First-principles data

rev-vdW-DF2 predicts that CH3OH* → CH3O* + H* on Mo(110) precovered with 12.5 CO/nm² (1.12 nm² cell) has an O–H distance in the transition state, breaking bond of 1.19 Å, an imaginary frequency of the transition state (magnitude, rigid slab) of 967 cm⁻¹, a q_Bader(ads) at the TS of -0.22 e and a ZPE correction to E_a,fwd of -0.17 eV.
rev-vdW-DF2 predicts that the elementary step CHOH* + * → HCO* + H* on Ni2Al3(10-11) with Al termination has an O–H distance in the transition state, breaking bond of 1.29 Å, an imaginary frequency of the transition state (magnitude, rigid slab) of 1342 cm⁻¹, a q_Bader(ads) at the TS of -2.17 e and a ZPE correction to E_a,fwd of -0.17 eV.
rev-vdW-DF2 predicts that HCOOH* → HCOO* + H* on Ru(10-15) precovered with 5.9 C2H5/nm² (1.35 nm² cell) (remark: the layer has a lower arrangement that the search missed; the layer rearranges into a higher form than its reference, and a lower one may exist; the search may have missed a lower arrangement of the layer) has an O–H distance in the transition state, breaking bond of 1.33 Å, an imaginary frequency of the transition state (magnitude, rigid slab) of 1192 cm⁻¹, a q_Bader(ads) at the TS of -0.38 e and a ZPE correction to E_a,fwd of -0.17 eV.
rev-vdW-DF2 gives the dissociation of adsorbed CH3OH into adsorbed CH3O and H on Rh(111) with 1.9 preadsorbed Cp ligands per nm² (1.57 nm² cell) an O–H distance in the transition state, breaking bond of 1.52 Å, an imaginary frequency of the transition state (magnitude, rigid slab) of 558 cm⁻¹, a q_Bader(ads) at the TS of -0.32 e and a ZPE correction to E_a,fwd of -0.19 eV.
rev-vdW-DF2 gives CH3CH(CH3)OH* → CH3CH(CH3)O* + H* on Pt(111) an O–H distance in the transition state, breaking bond of 1.68 Å, an imaginary frequency of the transition state (magnitude, rigid slab) of 366 cm⁻¹, a q_Bader(ads) at the TS of -0.10 e and a ZPE correction to E_a,fwd of -0.20 eV.
rev-vdW-DF2 gives COOH* dissociation to CO2* + H* on the HfN(100) surface exposing both Hf and N an O–H distance in the transition state, breaking bond of 1.32 Å, an imaginary frequency of the transition state (magnitude, rigid slab) of 1357 cm⁻¹, a q_Bader(ads) at the TS of -1.37 e and a ZPE correction to E_a,fwd of -0.21 eV.